Simulation summary

## MoTlCsBr6 [P-31c]
r²SCAN+U+rVV10 results
average net Bader charge per Cs atom: 0.88 e
average net Bader charge per Tl atom: 0.87 e
average net Bader charge per Mo atom: 1.58 e
average net Bader charge per Br atom: -0.55 e

## monoclinic Cu2SiS3 [Cc]
r2SCAN results
average net Bader charge per Cu atom: 0.55 e
average net Bader charge per Si atom: 2.54 e
average net Bader charge per S atom: -1.21 e

## InScCs2Te4 [Fddd]
r²SCAN+rVV10 results
average net Bader charge per Cs atom: 0.80 e
average net Bader charge per Sc atom: 1.62 e
average net Bader charge per In atom: 0.74 e
average net Bader charge per Te atom: -0.99 e

## CaPtGa2Al [Imm2]
r2SCAN results
average net Bader charge per Ca atom: 1.42 e
average net Bader charge per Pt atom: -2.21 e
average net Bader charge per Ga atom: -0.38 e
average net Bader charge per Al atom: 1.55 e

## Ru5FeZr6 [Immm]
r2SCAN results
average net Bader charge per Zr atom: 1.50 e
average net Bader charge per Fe atom: -0.97 e
average net Bader charge per Ru atom: -1.61 e

## Hg3AsO4Br [P2_13]
r2SCAN results
average net Bader charge per Hg atom: 0.79 e
average net Bader charge per As atom: 2.78 e
average net Bader charge per O atom: -1.16 e
average net Bader charge per Br atom: -0.50 e

## SrTeO4 [I4_1/a]
r2SCAN results
average net Bader charge per Sr atom: 1.70 e
average net Bader charge per Te atom: 3.23 e
average net Bader charge per O atom: -1.23 e

## Fe5CrV6 [Immm]
r2SCAN results
average net Bader charge per V atom: 0.74 e
average net Bader charge per Cr atom: -0.35 e
average net Bader charge per Fe atom: -0.81 e

## Ca4AsI5 [C2/m]
r²SCAN+rVV10 results
average net Bader charge per Ca atom: 1.49 e
average net Bader charge per As atom: -2.03 e
average net Bader charge per I atom: -0.78 e

## Zn11CuHf [C2/m]
r2SCAN results
average net Bader charge per Hf atom: 1.49 e
average net Bader charge per Cu atom: -0.33 e
average net Bader charge per Zn atom: -0.11 e

## BiAu2Pd [P4/mmm]
r2SCAN results
average net Bader charge per Pd atom: -0.03 e
average net Bader charge per Au atom: -0.36 e
average net Bader charge per Bi atom: 0.75 e

## Rh3Dy2Si5 [Ibam]
r2SCAN results
average net Bader charge per Dy atom: 1.65 e
average net Bader charge per Rh atom: -1.36 e
average net Bader charge per Si atom: 0.16 e

## Al5CuHf [P4/mmm]
r2SCAN results
average net Bader charge per Hf atom: 0.76 e
average net Bader charge per Cu atom: -2.65 e
average net Bader charge per Al atom: 0.38 e

## InPt2Ca5 [I4/mcm]
r2SCAN results
average net Bader charge per Ca atom: 1.30 e
average net Bader charge per Pt atom: -1.97 e
average net Bader charge per In atom: -2.59 e

## AlCuMg [Amm2]
r2SCAN results
average net Bader charge per Mg atom: 1.57 e
average net Bader charge per Cu atom: -1.61 e
average net Bader charge per Al atom: 0.04 e

## La2Cu2Ga [Cmmm]
r2SCAN results
average net Bader charge per La atom: 1.29 e
average net Bader charge per Cu atom: -0.74 e
average net Bader charge per Ga atom: -1.09 e

## GaAgRhBa2 [P4/nmm]
r2SCAN results
average net Bader charge per Ba atom: 1.16 e
average net Bader charge per Rh atom: -0.81 e
average net Bader charge per Ag atom: -1.26 e
average net Bader charge per Ga atom: -0.25 e

## YPd2CuAl4 [R-3m]
r2SCAN results
average net Bader charge per Y atom: 1.59 e
average net Bader charge per Pd atom: -2.61 e
average net Bader charge per Cu atom: -1.20 e
average net Bader charge per Al atom: 1.21 e

## NICl [P2_1/c]
r²SCAN+rVV10 results
average net Bader charge per N atom: -0.01 e
average net Bader charge per I atom: 0.38 e
average net Bader charge per Cl atom: -0.37 e

## Ga2I3 [P2_1/c]
r²SCAN+rVV10 results
average net Bader charge per Ga atom: 0.67 e
average net Bader charge per I atom: -0.44 e

## AcCa2NaS4 [P2/m]
r²SCAN+rVV10 results
average net Bader charge per Na atom: 0.86 e
average net Bader charge per Ca atom: 1.52 e
average net Bader charge per Ac atom: 2.04 e
average net Bader charge per S atom: -1.49 e

## PtSc [Pnma]
r2SCAN results
average net Bader charge per Sc atom: 1.66 e
average net Bader charge per Pt atom: -1.66 e

## langasite-type Fe3Sr3SbSi2O14
r²SCAN+U results
average net Bader charge per Sr atom: 1.68 e
average net Bader charge per Fe atom: 1.89 e
average net Bader charge per Sb atom: 3.08 e
average net Bader charge per Si atom: 3.30 e
average net Bader charge per O atom: -1.46 e

## Ru2CaSiC [Cmcm]
r2SCAN results
average net Bader charge per Ca atom: 1.43 e
average net Bader charge per Ru atom: -0.32 e
average net Bader charge per Si atom: 0.19 e
average net Bader charge per C atom: -0.98 e